Computed values

At the PBE+D3(BJ) level, cubic Li2AuBi in F-43m shows a lowest zone-center optical phonon frequency (negative if imaginary) of 87.23 cm⁻¹.
At the PBEsol level, Cs2PbSnCl6 in P4/mmm shows a lowest zone-center optical phonon frequency (negative if imaginary) of -59.08 cm⁻¹.
According to PBE, a 2D sheet of tin(IV) sulfide has a lowest zone-center optical phonon frequency (negative if imaginary) of 188.3 cm⁻¹.
At the GFN1-xTB (tight binding) level, monoclinic Ga2Al5As7 in C2 (C2 ordered phase, 48% dissimilar pairs) shows a lowest zone-center optical phonon frequency (negative if imaginary) of 65.84 cm⁻¹.
At the PET-OMat-S (machine-learned potential) level, tetragonal CePd2P2 in I4/mmm shows a lowest zone-center optical phonon frequency (negative if imaginary) of 75.86 cm⁻¹.
At the optB88-vdW level, NbP in I41md shows a lowest zone-center optical phonon frequency (negative if imaginary) of 175.6 cm⁻¹.
According to PBE, Cu3Au-type ZrIr3 (+1% biaxial strain parallel to (001), zero out-of-plane strain) (remark: doubtful: differences from other cells or methods may come from unequal k-meshes, smearings or other settings) has a lowest zone-center optical phonon frequency (negative if imaginary) of 126.6 cm⁻¹.
At the LDA level, hexagonal ordered W0.5Mo0.5Se2 in P-6m2 shows a lowest zone-center optical phonon frequency (negative if imaginary) of 27.29 cm⁻¹.
At the PET-OMat-S (machine-learned potential) level, tetragonal ordered Mg2Sn0.25Si0.25Ge0.5 in I4/mmm shows a lowest zone-center optical phonon frequency (negative if imaginary) of 99.16 cm⁻¹.
At the r2SCAN level, L12 AuCu3 (uniaxial ε_[001] = +3%, ε⊥ = 0) shows a lowest zone-center optical phonon frequency (negative if imaginary) of 98.64 cm⁻¹.
According to MACE-MPA-0 (machine-learned potential), orthorhombic Mn2PtPd3Ni6 in Pmm2 has a lowest zone-center optical phonon frequency (negative if imaginary) of 76.24 cm⁻¹.
At the PET-OMAD-S (machine-learned potential) level, tetragonal CsAg4Se3 in P4/mmm shows a lowest zone-center optical phonon frequency (negative if imaginary) of 34.40 cm⁻¹.